First-principles data

r2SCAN predicts that Mg on C's site in 3C-SiC [F-43m] has an unpaired electron count at charge +4 of 0.0, an unpaired electron count at charge +3 of 1, an unpaired electron count at charge +2 of 0.0, an unpaired electron count at charge +1 of 1 and an unpaired electron count at charge 0 of 0.0.

r2SCAN gives an iridium substitutional on titanium in rutile titania [#136] (remark: the spin is unsure) an unpaired electron count at charge +2 of 3, an unpaired electron count at charge +1 of 2, an unpaired electron count at charge 0 of 1, an unpaired electron count at charge -1 of 0.0, an Ir local moment for q = +2 (PAW sphere) of 1.50 μB and an Ir local moment for q = +1 (PAW sphere) of 1.10 μB.

r2SCAN gives a platinum substitutional on silicon in β-silicon nitride (remark: the spin is unsure) an unpaired electron count at charge +2 of 0.0, an unpaired electron count at charge +1 of 1, an unpaired electron count at charge -3 of 1, an unpaired electron count at charge -4 of 0.0, a Pt local moment for q = +1 (PAW sphere) of 0.38 μB and a Pt local moment for q = -3 (PAW sphere) of 0.48 μB.

r2SCAN gives an interstitial silicon atom in beta-gallium(III) oxide [#12] (remark: a lower state may be missing) an unpaired electron count at charge +4 of 0.0, an unpaired electron count at charge +3 of 1 and an unpaired electron count at charge +2 of 0.0.

r2SCAN gives Ta on Al's site in InAl7N8 [Cm] (an ordered alloy, on the 4b site with 4 N neighbours at a mean 1.90 Å) (remark: the spin is unsure) an unpaired electron count at charge +2 of 0.0, an unpaired electron count at charge +1 of 1, an unpaired electron count at charge 0 of 2, a Ta local moment for q = +1 (PAW sphere) of 0.55 μB and a Ta local moment for q = 0 (PAW sphere) of 1.12 μB.

r2SCAN+rVV10 predicts that interstitial N in 3R-MoS2 [R3m] (remark: the spin is unsure; a lower state may be missing) has an unpaired electron count at charge +1 of 2, an unpaired electron count at charge 0 of 1, an unpaired electron count at charge -1 of 0.0, a N local moment for q = +1 (PAW sphere) of 0.08 μB and a N local moment for q = 0 (PAW sphere) of 0.02 μB.

r2SCAN gives Ti on Si's site in Si2ON2 [Cmc21] (remark: the spin is unsure) an unpaired electron count at charge 0 of 0.0, an unpaired electron count at charge -1 of 1, an unpaired electron count at charge -2 of 0.0, an unpaired electron count at charge -3 of 1, a Ti local moment for q = -1 (PAW sphere) of 0.86 μB and a Ti local moment for q = -3 (PAW sphere) of 0.81 μB.

r2SCAN gives an interstitial magnesium atom in ferroelectric LN (remark: a lower state may be missing) an unpaired electron count at charge +1 of 1.

r2SCAN predicts that interstitial Cl in monoclinic ZrO2 [P21/c] (remark: the spin is unsure; a lower state may be missing) has an unpaired electron count at charge +3 of 0.0, an unpaired electron count at charge +1 of 0.0, an unpaired electron count at charge 0 of 1, an unpaired electron count at charge -1 of 0.0 and a Cl local moment for q = 0 (PAW sphere) of 0.17 μB.

r2SCAN predicts that C on Y's site in rhombohedral YOF [R-3m] (remark: the spin is unsure) has an unpaired electron count at charge +1 of 0.0, an unpaired electron count at charge -1 of 0.0, an unpaired electron count at charge -2 of 1, an unpaired electron count at charge -3 of 2, a C local moment for q = -2 (PAW sphere) of 0.37 μB and a C local moment for q = -3 (PAW sphere) of 0.52 μB.

r2SCAN predicts that a lanthanum substitutional on hafnium in ordered Hf0.5Zr0.5O2 [#2] (chemically ordered alloy) has an unpaired electron count at charge +1 of 0.0, an unpaired electron count at charge 0 of 1 and an unpaired electron count at charge -1 of 0.0.

r2SCAN+rVV10 predicts that a zirconium substitutional on cadmium in cadmoselite (cadmium selenide) (remark: the spin is unsure) has an unpaired electron count at charge +2 of 0.0 and an unpaired electron count at charge +1 of 1.

r2SCAN gives a potassium substitutional on hafnium in monoclinic hafnia [#14] an unpaired electron count at charge -1 of 0.0, an unpaired electron count at charge -2 of 1 and an unpaired electron count at charge -3 of 0.0.

r2SCAN predicts that a sodium substitutional on germanium in rutile germania [#136] has an unpaired electron count at charge -2 of 1 and an unpaired electron count at charge -3 of 0.0.

r2SCAN predicts that Zn on Mg's site in MgO [Fm-3m] has an unpaired electron count at charge +1 of 1 and an unpaired electron count at charge 0 of 0.0.

r2SCAN+rVV10 predicts that a potassium substitutional on tungsten in 2H-tungsten disulphide (remark: the spin is unsure) has an unpaired electron count at charge 0 of 1 and a K local moment for q = 0 (PAW sphere) of 0.01 μB.

r2SCAN predicts that a gallium substitutional on yttrium in YAG (yttrium aluminum garnet) has an unpaired electron count at charge +1 of 1, an unpaired electron count at charge 0 of 0.0 and an unpaired electron count at charge -2 of 0.0.

r2SCAN predicts that a ruthenium substitutional on aluminum in CuAu-ordered Ga0.5Al0.5As [#115] (chemically ordered alloy) (remark: the spin is unsure) has an unpaired electron count at charge +1 of 0.0, an unpaired electron count at charge 0 of 1, an unpaired electron count at charge -2 of 3, a Ru local moment for q = 0 (PAW sphere) of 0.56 μB and a Ru local moment for q = -2 (PAW sphere) of 1.70 μB.